DFT results

[r²SCAN] bixbyite indium oxide, B_In defect, C2 In site, +3 charge, spin-polarized with 1 unpaired electron(s), off-site B: d(B–O) for the 4th closest O atom among the neighbours of B and of its initial site = 1.58 Å, longitudinal spring constant between boron and its 4th nearest oxygen atom among the neighbors of its relaxed and initial positions = 2.7 eV/Å², d(B–O) for the 5th closest O atom among the neighbours of B and of its initial site = 2.56 Å, longitudinal spring constant between boron and its 5th nearest oxygen atom among the neighbors of its relaxed and initial positions = 2.3 eV/Å², d(B–O) for the 6th closest O atom among the neighbours of B and of its initial site = 3.03 Å, longitudinal spring constant between boron and its 6th nearest oxygen atom among the neighbors of its relaxed and initial positions = 0.1 eV/Å²